Relaxed structures from a DFT study of La on Mg's site in MgZn3Se4 (P-43m)

They can include metastable forms and reference structures, such as a clean host or a free molecule. Learned potentials proposed many of the starting structures, and made any amorphous part.

A periodic cell (LaMg5Se24Zn18, net moment 1 μB), relaxed in DD-RSH-CAM:
48
Lattice="-5.7376 -5.7376 5.7376 -5.7376 5.7376 5.7376 -5.7376 0 -11.4751" pbc="T T T"
Se -10.016 -1.459 -7.178
Se -7.117 1.368 -7.244
Zn -8.517 -2.824 -5.757
Mg -5.675 -0.038 -5.765
Mg -11.496 -0.036 -5.698
Zn -8.511 2.674 -5.703
Se -7.142 -1.418 -4.262
Se -9.993 1.39 -4.256
Se -12.894 4.203 -4.278
Se -13.031 -1.338 -4.177
Se -9.836 -4.052 -4.041
Zn -2.923 0.005 -2.961
Zn -11.388 2.851 -2.869
Zn -11.556 -2.738 -2.811
Zn -8.59 -0.023 -2.833
Zn -14.563 0.19 -2.59
Se -4.225 -1.465 -1.498
Se -7.181 1.476 -1.478
Se -9.936 4.27 -1.467
Se -7.144 -4.243 -1.427
Se -10.017 -1.421 -1.408
Se -12.826 1.512 -1.423
Mg -5.721 -0.021 -0.092
Zn -8.594 -2.848 -0.009
Mg -11.456 0.026 0.045
Zn -8.561 2.864 0.013
Se -10.039 -4.247 1.404
Se -12.956 -1.468 1.424
Se -7.198 -1.394 1.405
Se -4.231 1.362 1.367
Se -9.986 1.479 1.469
Se -7.154 4.26 1.495
Zn -11.482 -2.857 2.845
Zn -5.702 -2.79 2.775
Zn -5.769 2.649 2.781
Zn -2.852 -0.051 2.853
Zn -14.243 0.004 2.931
Zn -8.636 -0.028 2.868
Zn -11.446 2.875 2.86
Se -7.432 -4.019 4.076
Se -4.149 3.855 4.142
Se -10.081 -1.43 4.275
Se -7.214 1.378 4.278
Zn -8.573 2.846 5.697
Zn -8.665 -2.73 5.821
Mg -11.476 0.018 5.77
Se -10.014 1.503 7.148
La -11.239 0.223 11.213

A periodic cell (LaMg5Se24Zn18, charge -1), relaxed in DD-RSH-CAM with forces of up to 0.20 eV/Å left:
48
Lattice="-5.7376 -5.7376 5.7376 -5.7376 5.7376 5.7376 -5.7376 0 -11.4751" pbc="T T T"
Se -7.28 -1.56 -9.861
Zn -8.56 0.19 -8.627
Se -9.942 -1.131 -7.211
Se -7.082 1.528 -7.21
Zn -9.259 -3.436 -6.405
Mg -5.841 -0.066 -5.693
Mg -11.435 0.112 -5.709
Zn -8.521 2.815 -5.7
Se -7.295 -1.551 -4.343
Se -12.826 -1.496 -4.345
Se -9.956 1.503 -4.215
Se -9.855 -4.186 -4.025
Zn -3.066 -0.039 -2.986
Zn -5.817 -2.799 -2.893
Zn -14.211 0.003 -2.94
Zn -8.487 -0.03 -2.893
Zn -11.354 -2.742 -2.769
Zn -11.406 2.865 -2.785
Se -15.577 -1.617 -1.601
Se -12.831 1.399 -1.46
Se -7.185 -4.21 -1.377
Se -4.318 -1.459 -1.443
Se -9.938 -1.339 -1.358
Se -7.166 1.478 -1.429
Se -9.999 4.285 -1.367
Mg -5.78 -0.035 0.046
Zn -8.597 2.841 0.041
Zn -8.545 -2.768 0.104
Mg -11.448 0.034 0.109
Se -10.108 -4.241 1.366
Se -4.255 1.508 1.351
Se -12.942 -1.438 1.513
Se -9.993 1.497 1.538
Se -7.203 4.288 1.497
Se -7.061 -1.519 1.588
Zn -8.521 -0.014 2.825
Zn -5.722 2.801 2.821
Zn -11.46 -2.865 2.887
Zn -14.283 -0.012 3.024
Zn -5.324 -3.192 3.308
Se -7.57 -4.092 4.018
Se -10.081 -1.335 4.238
Se -7.192 1.507 4.283
La -5.77 -5.542 5.586
Zn -8.693 -2.703 5.696
Zn -8.629 2.877 5.721
Mg -11.517 0.037 5.77
Se -9.94 1.395 7.132

A periodic cell (LaMg5Se24Zn18, charge -2, net moment 1 μB), relaxed in DD-RSH-CAM with forces of up to 0.12 eV/Å left:
48
Lattice="-5.7376 -5.7376 5.7376 -5.7376 5.7376 5.7376 -5.7376 0 -11.4751" pbc="T T T"
Se -9.745 -1.077 -7.453
Se -7.142 1.608 -7.159
Se -10.038 4.285 -7.172
Zn -9.176 -3.33 -6.306
Mg -11.328 -0.022 -5.87
Mg -5.862 -0.029 -5.745
Zn -8.648 2.877 -5.711
Se -12.785 -1.555 -4.416
Se -7.226 -1.544 -4.333
Se -9.944 1.379 -4.268
Se -12.896 3.972 -4.273
Se -9.674 -4.021 -3.91
Zn -14.237 -0.157 -2.922
Zn -8.472 -0.055 -2.9
Zn -3.076 -0.033 -2.94
Zn -5.798 -2.794 -2.836
Zn -11.413 2.706 -2.842
Zn -11.382 -2.74 -2.722
Se -12.874 1.313 -1.47
Se -4.299 -1.472 -1.373
Se -7.191 1.487 -1.445
Se -10.068 4.245 -1.424
Se -7.162 -4.231 -1.328
Se -9.946 -1.315 -1.34
Zn -8.642 2.846 0.018
Zn -8.562 -2.773 0.102
Mg -11.479 0.022 0.133
Mg -5.788 0.007 0.063
Se -10.12 -4.255 1.369
Se -4.377 1.627 1.37
Se -7.078 -1.513 1.537
Se -12.985 -1.444 1.523
Se -10.027 1.506 1.536
Se -7.281 4.281 1.498
Zn -2.578 0.306 2.519
Zn -8.538 -0.039 2.763
Zn -11.48 -2.863 2.869
Zn -5.777 2.887 2.919
Zn -14.273 -0.029 3.07
Zn -5.177 -3.281 3.429
Se -7.546 -4.023 3.916
Se -10.1 -1.329 4.213
Se -7.195 1.401 4.247
Zn -8.721 -2.762 5.653
Zn -8.616 2.738 5.715
Mg -11.523 -0.015 5.814
La -5.929 -5.204 5.928
Se -9.939 1.309 7.184

A periodic cell (LaMg5Se24Zn18, charge -3), relaxed in DD-RSH-CAM with forces of up to 0.10 eV/Å left:
48
Lattice="-5.7376 -5.7376 5.7376 -5.7376 5.7376 5.7376 -5.7376 0 -11.4751" pbc="T T T"
Se -7.198 1.338 -7.174
Zn -9.047 -3.536 -6.415
Mg -5.719 -0.096 -5.75
La -11.415 -5.377 -5.736
Zn -8.546 2.755 -5.735
Mg -11.622 -0.003 -5.486
Se -7.173 -1.442 -4.286
Se -9.933 1.418 -4.24
Se -13.023 4.162 -4.152
Se -9.672 -3.957 -3.995
Se -13.247 -0.993 -3.876
Zn -11.992 -3.183 -3.393
Zn -2.905 -0.002 -3.064
Zn -5.72 -2.787 -2.944
Zn -11.287 2.925 -2.895
Zn -8.551 -0.103 -2.826
Zn -14.761 0.373 -2.348
Se -10.067 -1.513 -1.544
Se -4.201 -1.42 -1.525
Se -7.165 1.508 -1.53
Se -9.832 4.391 -1.508
Se -12.456 1.787 -1.196
Zn -8.617 -2.816 -0.133
Mg -5.721 0.021 -0.125
Mg -11.295 -0.006 -0.015
Zn -8.574 2.856 -0.039
Se -10.035 -4.243 1.321
Se -7.27 -1.332 1.322
Se -12.871 -1.449 1.373
Se -4.315 1.348 1.446
Se -7.142 4.234 1.428
Se -9.925 1.489 1.51
Zn -5.796 -2.7 2.731
Zn -11.397 -2.806 2.832
Zn -5.822 2.663 2.837
Zn -8.677 -0.07 2.933
Zn -14.118 0.073 2.86
Zn -2.976 -0.069 2.976
Se -7.45 -4.051 3.924
Se -9.959 -1.561 4.337
Se -7.253 1.366 4.332
Se -12.773 1.505 4.313
Se -4.386 3.913 4.311
Se -4.475 -1.422 4.376
Mg -11.376 -0.048 5.71
Zn -8.618 2.85 5.717
Zn -8.004 -3.223 6.331
Se -10.131 1.588 7.119
